Calculated properties

Crystal	Symmetry	Case	Functional	Remark	Result
CuInSn2	P4/mmm	Ga substituting for In, 12.5% Ga	HISS	doubtful: the k-mesh, or the interpolation on it, may be too coarse	electronic DOS in a window of about ±0.4 eV centered on the Fermi energy 0.309 states/eV per atom
Po	R-3m	(10-10) surface, 5.5 Å film	PBEsol	-	electronic DOS in a window of about ±0.2 eV centered on the Fermi energy 0.506 states/eV per atom
Pd3Se	Cmcm	-	PBEsol	-	electronic DOS in a window of about ±0.2 eV centered on the Fermi energy 0.422 states/eV per atom
In2Ti3	-	(10-11)-cut slab, about 8 Å thick ({411} on the underlying cubic axes), with Tl for the outermost In	PBEsol	-	work function φ 4.19 eV
Ba2SnTe3	P-1	P substituting for Te (5-fold site), 1 in 18	r²SCAN	doubtful: the cells may differ in a second way, such as a distortion that only some of them made, so their differences needn't come from the stated change	substitution energy 1.95 eV
ordered SnZr0.5Ti0.5O3	I4mm	-	LDA	doubtful: it includes the strain energy of another functional's geometry	formation energy per atom -2.66 eV per atom
Sn2In	I4/mmm	(001) facet, 14.7 Å film	LDA	doubtful: it includes the strain energy of another functional's geometry	surface energy 0.53 J/m^2
Al4CO4 (aluminum tetraoxycarbide)	Cmc2_1	Pb substituting for Al (site 3 of 3), 12.5% Pb	N12	-	computed energy gap between occupied and unoccupied states 0.414 eV
CuPd2Ca2	Immm	(100) facet, 8.5 Å film	r²SCAN	-	work function φ 3.16 eV
SrCrF5	C2/c	neutral F interstitial, 28-atom cell	r²SCAN	-	maximum host-atom displacement Δr_max 1.118 Å
Ni5Ge	-	(100)-cut slab, about 11 Å thick, with Co for the outermost Ni	LDA	-	computed band gap Eg 0.00 eV
HfTe2 (hafnium ditelluride)	P6_3mc	Sc substituting for Hf, 1 in 8	vdW-DF-cx	doubtful: it includes the strain energy of another functional's geometry	substitution energy -0.78 eV
La2Ir4ZnGe3	P-4m2	neutral La vacancy, 30-atom cell, from the pure elements	PBEsol	-	formation enthalpy 4.56 eV
SrH4N2	Fddd	Lu substituting for Sr, 1 in 4	r²SCAN	-	a 7.457 Å; b 7.579 Å; c-axis length 11.20 Å; doped-site bond distance d_avg, averaged over the 14 nearest neighbours 2.606 Å; relative change in volume per atom -3.727 %
Cu3VSe2Te2	Cmm2	Bi substituting for Te, 1 in 8	HSE06	doubtful: it includes the strain energy of another functional's geometry	substitution energy 1.99 eV
AlSb (aluminum antimonide)	F-43m	Nb substituting for Al, 1 in 16	MACE-MPA-0 (machine-learned potential)	-	substitution energy 2.22 eV
Zn3ZrSc	-	(010)-cut slab, about 13 Å thick (on the ordered crystal's own axes), with Lu for the outermost Sc	GAM	-	electronic DOS in a window of about ±0.2 eV centered on the Fermi energy 0.732 states/eV per atom
Cu3Au-type InPt3	-	-	HSE12s	-	electronic DOS in a window of about ±0.4 eV centered on the Fermi energy 0.570 states/eV per atom
NbW3S8	Pm	sheet, 1 layer	rVV10	-	formation energy per atom -0.87 eV per atom
D019 GaFe3	-	Cr substituting for Fe, 1 in 18	PBEsol	doubtful	substitution energy 0.45 eV
Al3ZnCu4	Pmma	neutral Zn-on-Cu antisite (site 2 of 2), 32-atom cell, from the pure elements	r2SCAN+D3(BJ)-ATM	-	formation enthalpy 0.76 eV
Ir3Mn	Pm-3m	(111) facet, 4.4 Å film	r²SCAN	-	avg. NN distance rNN 2.616 Å; film thickness t from the outermost nuclear positions 2.607 Å; shortest nearest-neighbor distance 2.584 Å
GeSi6	R-3m	neutral interstitial Cu, 42-atom cell	r²SCAN	-	maximum host-atom displacement Δr_max 0.062 Å
Ca4MgAg	P4/mmm	neutral Mg-on-Ca antisite (4-fold site), 24-atom cell	LDA	-	electronic DOS in a window of about ±0.4 eV centered on the Fermi energy 0.882 states/eV per atom